outward diffusion of O at the Mo/Si-terminated tetragonal MoSi2(110) surface, 1.9 O atoms/nm², from its most stable site up to 2.15 Å deep to that on the surface / BEEF-vdW + harmonic transition-state theory on rescaled rev-vdW-DF2 geometries and vibrations (remark: not checked against measurements; a host atom moved far off its site; almost no barrier, so only a formal rate) / log10 of the rate constant in s⁻¹ (200 °C): 13.0 / log10 of the rate constant in s⁻¹ (300 °C): 13.1 / log10 of the rate constant in s⁻¹ (400 °C): 13.1
glassy SnO2, reaction Sn-O + NH3 → Sn-NH2 + H-O of one molecule with one Sn-O bond, one scissile bond of 2.05 Å selected for a low-lying transition state, with 5 O around the target Sn and 3 Sn around the leaving O, whose other bonds are at 106° and 126° to it / transition-state theory on r2SCAN+rVV10 (remark: not checked against measurements; a learned potential made the glass; other bonds change too; the search is unsure in glasses with a metal; includes the molecule's move from another atom, where it may react more easily; the attacked bond doesn't fully break; no tunnelling or back reaction) / log10 of the rate constant in s⁻¹ (once the molecule is beside the bond, 400 °C): 10.5 / log10 of the rate constant in s⁻¹ (once the molecule is beside the bond, 900 °C): 11.8